First-principles data

α-Na3O4U by r2SCAN+U => average electron effective mass 12.00 m_e